Calculated properties

Task: estimate the RPBE result for ZnTe in F-43m (under [110] uniaxial tensile stress).
Answer: true tensile stress (at 30% tensile strain) 5.83 GPa

Task: estimate the r²SCAN result for TiB2 in P6/mmm (AlB2 prototype, [10-10] tensile loading, all other stresses zero).
Answer: true tensile stress (at 15% tensile strain) 54.0 GPa, true tensile stress (at 16.2% tensile strain) 53.6 GPa and true tensile stress (at 17.5% tensile strain) 52.1 GPa